[DFT-r2SCAN] rhombohedral ZnBe₄Te₅ (space group R3m, no. 160): bulk modulus = 57 GPa
[r2SCAN+rVV10] monoclinic BiZn₇O₃F₁₃ (space group P2₁, no. 4): bulk modulus = 121 GPa
[r2SCAN+U] monoclinic La₂NiSnO₆ (space group P2₁/c, no. 14): bulk modulus = 158 GPa
[DFT-r2SCAN] hexagonal Ni₆RuZn (space group P6̄m2, no. 187): bulk modulus = 199 GPa
[r2SCAN+rVV10] tetragonal BaLaH₂OF (space group P4/nmm, no. 129): bulk modulus = 63 GPa
[DFT-r2SCAN] MgZn4S5 (space group Imm2): bulk modulus = 76 GPa
[DFT-r2SCAN] Zr2Si3 (space group Pmma): bulk modulus = 136 GPa
[DFT-r2SCAN] Cs5SbTe4O4F26 (space group P1): bulk modulus = 14 GPa